Simulation summary

HfZrTi2N4 (R-3m), (11-20) surface, 4.7 Å film by DFT-r2SCAN → surface energy σ 2.99 J/m2
(001) CuCo2As2O8 surface (No. 2), 12.4 Å thick layer by CHGNet 0.3.0 (machine-learned potential) → surface energy σ 0.20 J/m2
(11-20) TiTaCN surface (No. 160), 6.1 Å thick layer by DFT-HSE06 (remark: doubtful: it includes the strain energy of another functional's geometry) → surface energy σ 3.22 J/m2
CsHS (I4/m), (101) surface, 12.0 Å film by DFT-PBEsol → surface energy σ 0.17 J/m2
copper iridium sulfide (CuIrS2) (No. 12), (001) slab, 12.2 Å thick layer by BLYP (remark: doubtful: it includes the strain energy of another functional's geometry) → surface energy σ 0.56 J/m2
Cr3Fe3GeAs2 (P-62m), (10-10) surface, 20.4 Å film by DFT-PBEsol → surface energy σ 2.11 J/m2
LuTeH (P-6m2), (11-20) surface, 3.9 Å film by r2SCAN+D3(BJ)-ATM+SOC → surface energy σ 0.63 J/m2
cesium potassium mercury antimonide (Cs2K2HgSb2) (No. 166), (11-20) slab, 15.2 Å thick layer by DFT-PBEsol → surface energy σ 0.21 J/m2
indium chromium oxide (InCrO3) (No. 62), (100) slab, 8.0 Å thick layer by r2SCAN+rVV10 (remark: not the ground state; doubtful: it includes the strain energy of another functional's geometry) → surface energy σ 1.98 J/m2
zirconium copper silicide (ZrCuSi) (No. 62), (001) slab, 14.4 Å thick layer by DFT-r2SCAN → surface energy σ 2.39 J/m2
calcium yttrium telluride (CaY2Te3) (No. 164), (11-20) slab, 6.5 Å thick layer by SevenNet-0 (machine-learned potential) → surface energy σ 0.43 J/m2
Ti2MoCu (P4/mmm), (110) surface, 8.9 Å film by DFT (LDA) (remark: doubtful: it includes the strain energy of another functional's geometry) → surface energy σ 2.47 J/m2
(110) intermetallic Ta4Rh5In surface (No. 123), 8.1 Å thick layer by DFT-HSE06 (remark: doubtful: it includes the strain energy of another functional's geometry) → surface energy σ 2.47 J/m2
Be2ZnTe3 (Cc), (010) surface, 6.1 Å film by r2SCAN+rVV10 → surface energy σ 0.54 J/m2
(100) intermetallic NbPt3 surface (No. 59), 6.8 Å thick layer by MS-B86bl (remark: doubtful: it includes the strain energy of another functional's geometry) → surface energy σ 1.93 J/m2
(101) intermetallic Sc4ZrRu5 surface (No. 123), 12.5 Å thick layer by DFT-r2SCAN → surface energy σ 2.36 J/m2